DFT results

At the DFT (r2SCAN) level, F dopant on the C sublattice at the Si core of the 90° Shockley partial on the basal plane in SiC [P6₃mc, hexagonal] (4H polytype, Burgers vector 1/3⟨1-100⟩, line along ⟨11-20⟩, glide plane (0001), core structure: glide set, with the single-period reconstruction, one defect per 12.3 Å of line) shows a d_min(F–X) in bulk, X = any neighboring atom, charge state +1 of 1.79 Å and a Löwdin partial charge of F in the bulk for the +1 charge state of -0.42 e. According to DFT (r2SCAN), F_i at the Ga core of the Lomer edge dislocation in GaAs [F4̄3m, cubic] (Burgers vector 1/2⟨110⟩, line along ⟨110⟩, glide plane (001), core structure: 5/7 ring, one defect per 16.0 Å of line) (remark: the crystal between the cell's cores is strongly sheared) has a nearest-neighbor distance of F at the dislocation core, charge state +1 of 1.92 Å, a Löwdin atomic charge of F at the dislocation core (defect charge state +1) of -0.44 e, a lowest-energy site to core center distance (q = +1) of 0.9 Å and an excess Voronoi volume of its most stable site in the clean dislocation core, for charge state +1 of -0.5 %.